BaIrNiAs2 in I-4m2, (100)-oriented surface, 4.0 Å film / DFT (PBEsol) / electronic DOS in a window of about ±0.2 eV centered on the Fermi energy 0.797 states/eV per atom
Rh5Cu in C2/m, (010)-oriented surface, 3.8 Å film / DFT (r2SCAN) / electronic DOS in a window of about ±0.2 eV centered on the Fermi energy 1.899 states/eV per atom